Crystal & Symmetry & Case & Theory & Remark & Result \\
\hline
Zr4NbN4 & I4/m & (100) surface, 7.1 Å film & vdW-DF3-opt1 & doubtful: it includes the strain energy of another functional's geometry & specific surface energy 2.4 J/m2 \\
VAl5 & P6322 & (10-10) surface, 4.2 Å film & MACE-MPA-0 (machine-learned potential) & - & specific surface energy 1.5 J/m2 \\
SnHf$_{2}$S$_{5}$Se & - & two-dimensional (2D) nanosheet & HSE & - & valence band maximum below the vacuum level 6.9 eV \\
TiB$_{2}$ & No. 164 & Zr-on-Ti substitution ($\mathrm{Zr_{Ti}}$), 1 in 18 & r²SCAN & - & ΔE$_{sub}$ 0.7 eV \\
V$_{2}$TiZrN$_{4}$ & No. 160 & Ni-on-vanadium substitution ($\mathrm{Ni_{V}}$) (site 1 of 4), 25% Ni & r²SCAN & - & spin polarisation near the Fermi level 25.83 %; max. atomic spin moment m$_{s}$ 1.357 μB \\
AlGaBa & No. 129 & neutral Ga vacancy ($\mathrm{V_{Ga}}$), 24-atom cell, from the pure elements & GGA-PBEsol & doubtful & formation enthalpy 2.1 eV \\
Mo10Si5P & I422 & Sb substituting for Si (next to 8 Mo and 2 P), 1 in 15 & r²SCAN & - & density of states N(E) averaged over approximately E$_{F}$ ± 0.4 eV 0.680 states/eV per atom \\
TiHf$_{2}$S$_{5}$Se & No. 8 & two-dimensional (2D) nanosheet, 3 layers & DFT-LDA & - & electron affinity χ 5.8 eV \\
ZB GaAs & - & Br atom occupying an As lattice site, site fraction 1/27 & rVV10 & - & calculated ε(lowest unoccupied) − ε(highest occupied) 0.000 eV \\
SrSc2Te4 & P21/m & neutral Sr vacancy, 28-atom cell & HLE17 & - & calculated width of the largest electronic gap close to E$_{F}$ 0.616 eV; calculated ε(lowest unoccupied) − ε(highest occupied) 0.616 eV \\
MnRhSe$_{4}$ & No. 10 & two-dimensional (2D) nanosheet, 1 layer & MS0 & - & net magnetic moment μ 0.5 μB/atom \\
BaMgH4 & Cmcm & (110) surface, 3.9 Å film & HSE & - & specific surface energy 0.5 J/m2 \\